Calculated properties

Task: estimate the r2SCAN + T-matrix and Boltzmann transport result for Mo substituting for Si ($\mathrm{Mo_{Si}}$) in 3C-carborundum (charge state 0, 2 unpaired spins, defect concentration 1e20 cm⁻³) (remark: this method missed its lab check; leaves out scattering by the defect's spin or reorientation; may not be converged in the phonon mesh).
Answer: lattice thermal conductivity at room temperature with defect scattering from the mass difference only 231 W/(m·K) and phonon thermal conductivity at room temperature with defect-induced force-constant changes but no mass difference 314 W/(m·K)